Calculated properties

formula	system	theory	remark	electron-impact total ionization cross section (TICS) at 70 eV [Å²]	electron-impact total ionization cross section (TICS) at 100 eV [Å²]	electron-impact total ionization cross section (TICS) at 200 eV [Å²]	electron-impact total ionization cross section (TICS) at 500 eV [Å²]	electron-impact total ionization cross section (TICS) at 1000 eV [Å²]
gaseous RuMeF	name: fluoro(methyl)ruthenium	binary-encounter-Bethe (BEB) theory on G0W0 levels//ωB97X-D3(BJ)	not checked against measurements	10.2	10.2	8.45	5.18	3.20
gaseous BMe3(NMe3)	name: trimethyl(trimethylamine)boron	binary-encounter-Bethe (BEB) theory on G0W0 levels//ωB97X-D3(BJ)	not checked against measurements	24.0	23.2	18.2	10.5	6.35